Within r²SCAN+rVV10, HCl on hydroxylated monoclinic ZrO2(001) with 7.5 bridging OH per nm² (coverage 0.93 per nm², intact) (remark: at best metastable, as a reacted form is lower in r2SCAN+rVV10) is found to have a shortest bond from adsorbate Cl to surface Zr of 3.15 Å, a shortest hydrogen bond (Cl-H···O, from the adsorbate's H to the acceptor) of 1.74 Å and a largest change in Cl-H bond length on adsorption of 0.055 Å.
TiCl4 adsorbed on the clean ZrN(100) surface (coverage 0.73 per nm², intact) was studied in r²SCAN+rVV10, where its shortest bond from adsorbate Cl to surface Zr equals 2.59 Å, its shortest bond from adsorbate Ti to surface N equals 2.01 Å and its largest change in Ti-Cl bond length on adsorption equals 0.281 Å.